optB88-vdW//rev-vdW-DF2 predicts that the reaction Si2H6* → SiH3SiH2* + H* on Si-terminated MnP-type RhSi(011) (axes b < a < c) precovered with 4.4 CH2CHCH2 per nm² (1.58 nm² cell) (remark: the same calculation in rev-vdW-DF2 missed its lab check on clean surfaces' barriers; an adsorbed state may be short-lived; the barrier may be too high, as the path starts above the reactants' lowest state; the layer rearranges into a higher form than its reference, and a lower one may exist; the saddle is mainly another motion than the bond's breaking) has a barrier height from the adsorbed reactant to the transition state of 1.10 eV. r2SCAN ΔSCF on r2SCAN+rVV10 geometries predicts that a Zr atom (bonded to 4 N, and to As of the surface) of intact adsorbed Zr(NMe2)4 on bare GaAs(110) (coverage 0.74 per nm²) (remark: not checked against measurements; less sure for a transition metal in a compound) has an initial-state part of the Zr 3d5/2 shift (relative to Zr bonded to 4 N in gaseous Zr(NMe2)4) of 2.34 eV. r2SCAN on HSE06 geometries gives a silver atom occupying an aluminum lattice site in alpha-aluminium oxide (charge +1, spin 1/2, about C1 symmetry, nucleus: O with 3 Al at 1.85 to 1.99 Å and 1 Ag at 2.12 Å, 2.12 Å from the atom with the most spin) (remark: in a test radical the isotropic part was over 25% off the all-electron value) a ¹⁷O hyperfine coupling (Axx + Ayy + Azz)/3 of -63.4 MHz and an electron–nuclear dipolar coupling constant T for ¹⁷O (A∥ = A_iso + 2T) of -39.9 MHz. harmonic transition-state theory on optB88-vdW//rev-vdW-DF2 predicts that the dissociation step *CCCHCO → *CHCC + *CO on the (100) facet of Ir (remark: the same calculation in rev-vdW-DF2 missed its lab check on barriers) has a log₁₀ of the forward rate constant kf (s⁻¹) at 200 °C of 5.6, a log₁₀ of the forward rate constant kf (s⁻¹) at 300 °C of 7.0, a log₁₀ of the forward rate constant kf (s⁻¹) at 400 °C of 8.0 and a log₁₀(k_−1/s⁻¹), reverse step, per site with θ = 1 for each reacting adsorbate, T = 300 °C of 2.2. r2SCAN+rVV10 predicts that a shorted metal/Zn0.67Mg0.33O/metal structure ((0001)-oriented wurtzite film, Hf(0001) electrodes) (8 cation planes thick, ordered alloy with zigzag chains of the rarer cation, hcp Hf strained to fit the film, single domain, at the interface that the polarization points toward) (remark: not checked against measurements; an interface reacted; the film reconstructed here) has a N_contacts/A for O(film)–Hf(electrode) of 55.1 per nm², a min. contact length (film O to electrode Hf) of 2.07 Å, a mean interfacial bond length between film O and electrode Hf of 2.23 Å, a N_contacts/A for Zn(film)–Hf(electrode) of 22.0 per nm², a min. contact length (film Zn to electrode Hf) of 2.88 Å and a mean interfacial bond length between film Zn and electrode Hf of 2.90 Å. collision-limit rate theory on ωB97M-V//ωB97X-D3(BJ) predicts that the homogeneous gas-phase protolytic reaction between NbH3F2 and H2 producing NbH4F and HF (remark: this method missed its lab check on rates; no saddle was found, and the real rate may be far lower) has a log10 of an upper limit on the reaction probability per collision at 100 °C in the high-pressure limit of -29.2, a log10 of an upper limit on the reaction probability per collision at 200 °C in the high-pressure limit of -22.8, a log10 of an upper limit on the reaction probability per collision at 300 °C in the high-pressure limit of -18.6 and a log10 of an upper limit on the reaction probability per collision at 400 °C in the high-pressure limit of -15.7. ωB97M-V/C-PCM//B3LYP-D4 gives the aqueous oxidation of the Si-H bond of Si(SiH3)3-H (a cluster model of silicon) by HO2⁻ (2 further explicit waters, etchant at 1 mol/L, multistep oxidation) (remark: this method missed its lab check; the change with temperature is unreliable; probably too high, as this functional overestimates saddles with a long O-O bond) a per-bond log10 TST rate (rate in s⁻¹) for 1 M etchant at T = 80 °C of -1.7. r2SCAN+rVV10 gives wurtzite AlN with Mg on 12.5% of the cation sites and Hf on 12.5% of the cation sites, with the dopants filling adjacent basal planes in turn (stress-free, Al36Mg6Hf6N48 cell, lowest unconstrained path found for polarization reversal in 48 formula units) a saddle-point volume per cation site of 22.86 Å3, a c/a (TS) of 1.644 and a calculated band gap (at the transition state) of 2.78 eV.